Simulation summary

When an unsupported (110) slab of rutile TiO2 (space group P42/mnm) containing 6 cation layers (2×1 cell, bare, 1 Ce_Ti per 38 Å² cell, dopants in the outermost cation layer) is calculated with one-shot HSE06 on r²SCAN+rVV10 orbitals and geometries (remark: the same calculation in r2SCAN+rVV10 missed its lab check), the E_seg(Ce) vs. slab center, negative means segregation is favored is -0.514 eV per Ce. We ran PBEsol on r²SCAN+rVV10 geometries on a free-standing (001) film of 6 cation layers cut from monoclinic (P21/c) Hf0.5Zr0.5O2 (Hf and Zr in alternate planes, 2×1 cell, bare, doped with 1 Ce for Hf per 53 Å² cell, dopants in the outermost cation layer at the face with the lower vacuum level before doping) (remark: the same calculation in r2SCAN+rVV10 missed its lab check) and found that its E_seg(Ce) vs. slab center, negative means segregation is favored is -0.966 eV per Ce.